Calculated properties

## chromium at the Σ13 (31-40)[0001] symmetric tilt boundary of hexagonal close-packed Ru, 0.83 nm² per solute atom
PBEsol results
remark: the same calculation in r2SCAN missed its lab check
segregation energy from a substitutional site in bulk Ru (negative if bound) (most stable site): -0.45 eV